Calculated properties

- SnGeTe2 (space group R-3m): r²SCAN+rVV10 shifted to the HSE06 gap refractive index in the long-wavelength limit 7.55, high-frequency dielectric constant ε∞ 56.9, refractive index at a wavelength of 589 nm 3.38, Δn (long-wavelength limit) 0.082, optical anisotropy Δn (589 nm) 0.048, absorption threshold for vertical transitions at α = 1 μm⁻¹ 0.49 eV
- Cs2SrCaBi2 (space group P-4m2): r²SCAN+rVV10 shifted to the HSE06 gap refractive index in the long-wavelength limit 2.58, high-frequency dielectric constant ε∞ 6.67, refractive index at a wavelength of 589 nm 3.28, Δn (long-wavelength limit) 0.002, optical anisotropy Δn (589 nm) 0.163, absorption threshold for vertical transitions at α = 1 μm⁻¹ 1.84 eV
- orthorhombic Cr2SnTeO8 (space group Cmmm, orthorhombic): r²SCAN+U shifted to the HSE06 gap refractive index in the long-wavelength limit 2.06, high-frequency dielectric constant ε∞ 4.23, refractive index at a wavelength of 589 nm 2.10, Δn (long-wavelength limit) 0.150, optical anisotropy Δn (589 nm) 0.157, reciprocal dispersive power 30
- Rb2HfH6 (space group Ama2): r²SCAN shifted to the HSE06 gap refractive index in the long-wavelength limit 1.88, high-frequency dielectric constant ε∞ 3.54, refractive index at a wavelength of 589 nm 1.94, Δn (long-wavelength limit) 0.075, optical anisotropy Δn (589 nm) 0.088, reciprocal dispersive power 23
- monoclinic Na2CeScCl8 (space group P2/m, monoclinic): r²SCAN+U shifted to the HSE06 gap refractive index in the long-wavelength limit 1.65, high-frequency dielectric constant ε∞ 2.74, refractive index at a wavelength of 589 nm 1.68, Δn (long-wavelength limit) 0.071, optical anisotropy Δn (589 nm) 0.078, reciprocal dispersive power 46
- MgMn3O7 (space group R-3): r²SCAN+U shifted to the HSE06 gap refractive index in the long-wavelength limit 2.27, high-frequency dielectric constant ε∞ 5.14, refractive index at a wavelength of 589 nm 2.38, Δn (long-wavelength limit) 0.329, optical anisotropy Δn (589 nm) 0.379, reciprocal dispersive power 16
- tetragonal CaAu2F8 (space group P4/mcc, tetragonal): r²SCAN shifted to the HSE06 gap refractive index in the long-wavelength limit 1.60, high-frequency dielectric constant ε∞ 2.56, refractive index at a wavelength of 589 nm 1.62, Δn (long-wavelength limit) 0.090, optical anisotropy Δn (589 nm) 0.097, reciprocal dispersive power 43
- V4O5F7 (space group P1): r²SCAN+U shifted to the HSE06 gap refractive index in the long-wavelength limit 2.00, high-frequency dielectric constant ε∞ 3.98, refractive index at a wavelength of 589 nm 2.11, Δn (long-wavelength limit) 0.251, optical anisotropy Δn (589 nm) 0.313, absorption threshold for vertical transitions at α = 1 μm⁻¹ 2.81 eV
- rhombohedral PbNi(SeO4)2 (space group R-3, rhombohedral): r²SCAN+U shifted to the HSE06 gap refractive index in the long-wavelength limit 1.96, high-frequency dielectric constant ε∞ 3.83, refractive index at a wavelength of 589 nm 2.00, Δn (long-wavelength limit) 0.062, optical anisotropy Δn (589 nm) 0.067, reciprocal dispersive power 36
- rhombohedral Fe3NbV2(PO4)6 (space group R3, rhombohedral): r²SCAN+U shifted to the HSE06 gap refractive index in the long-wavelength limit 1.90, high-frequency dielectric constant ε∞ 3.59, refractive index at a wavelength of 589 nm 1.75, Δn (long-wavelength limit) 0.205, optical anisotropy Δn (589 nm) 0.378, absorption threshold for vertical transitions at α = 1 μm⁻¹ 1.76 eV
- Ni3TeO6 (space group P21/c): r²SCAN+U shifted to the HSE06 gap refractive index in the long-wavelength limit 2.06, high-frequency dielectric constant ε∞ 4.26, refractive index at a wavelength of 589 nm 2.12, Δn (long-wavelength limit) 0.028, optical anisotropy Δn (589 nm) 0.030, reciprocal dispersive power 28
- triclinic BeSc6Br10 (space group P-1, triclinic): r²SCAN+rVV10 shifted to the HSE06 gap refractive index in the long-wavelength limit 3.64, high-frequency dielectric constant ε∞ 13.2, refractive index at a wavelength of 589 nm 1.69, Δn (long-wavelength limit) 1.216, optical anisotropy Δn (589 nm) 0.274, absorption threshold for vertical transitions at α = 1 μm⁻¹ 0.61 eV
- monoclinic Li2Ba3V2O7Cl4 (space group C2/m, monoclinic): r²SCAN shifted to the HSE06 gap refractive index in the long-wavelength limit 1.84, high-frequency dielectric constant ε∞ 3.39, refractive index at a wavelength of 589 nm 1.88, Δn (long-wavelength limit) 0.081, optical anisotropy Δn (589 nm) 0.087, reciprocal dispersive power 33
- monoclinic NaAg2GaF6 (space group P21/c, monoclinic): r²SCAN shifted to the HSE06 gap refractive index in the long-wavelength limit 1.56, high-frequency dielectric constant ε∞ 2.43, refractive index at a wavelength of 589 nm 1.57, Δn (long-wavelength limit) 0.002, optical anisotropy Δn (589 nm) 0.003, reciprocal dispersive power 62
- BaNpO3 (space group Pm-3m): r²SCAN shifted to the HSE06 gap refractive index in the long-wavelength limit 2.03, high-frequency dielectric constant ε∞ 4.12, refractive index at a wavelength of 589 nm 2.08, reciprocal dispersive power 25, absorption threshold for vertical transitions at α = 1 μm⁻¹ 3.64 eV, calculated absorption onset energy minus bandgap 0.70 eV
- C13H15NO5 (space group P-1): r²SCAN+rVV10 shifted to the HSE06 gap refractive index in the long-wavelength limit 1.77, high-frequency dielectric constant ε∞ 3.15, refractive index at a wavelength of 589 nm 1.85, Δn (long-wavelength limit) 0.451, optical anisotropy Δn (589 nm) 0.581, reciprocal dispersive power 12